According to hybrid DFT (HSE06), a (001) slab of orthorhombic ordered Ge$_{0.25}$Si$_{0.75}$ (Pmmn) (16.4 Å layer with hydrogen surface passivation) has an ionization potential of 5.1 eV.

According to OFR2, monoclinic Cu$_{3}$Pd$_{3}$In$_{2}$SnSb (Pm) has a D(E) averaged from about 0.4 eV below to about 0.4 eV above E$_{F}$ of 0.312 states/eV per atom.

According to DFT-PBEsol, a (110) slab of cubic intermetallic CuAuSn (F$\bar{4}$3m) (film 6.4 angstroms in thickness) has an E$_{vac}$ − E$_{F}$ of 4.5 eV.

According to DFT-PBEsol, a (010) slab of orthorhombic K$_{2}$AuCoO$_{4}$ (potassium gold cobalt oxide) (Amm2) (film 8.8 angstroms in thickness) has a magnetization M of 0.2 μB/atom.

At the hybrid DFT (HSE06) level, a (010) slab of orthorhombic HfRhSi (hafnium rhodium silicide) (Pnma) (film 7.8 angstroms in thickness) shows a computed bandgap of 0.0 eV.

According to vdW-DF2, Be substituting for Zn in LiNbO3-type ZnTiO3 (R3c) (1 in 8) (remark: doubtful: it includes the strain energy of another functional's geometry) has a substitution energy E$_{sub}$ of -2.1 eV.

According to PET-OMat-S (machine-learned potential), a (110) slab of cubic intermetallic ZrRuCoGa (F$\bar{4}$3m) (film 6.5 angstroms in thickness) has a surface formation energy of 1.8 J/m².

According to HSEsol, the (11-20) surface of Ru2Co3Ni (P3m1) (3.9 Å film) has a computed bandgap of 0.0 eV.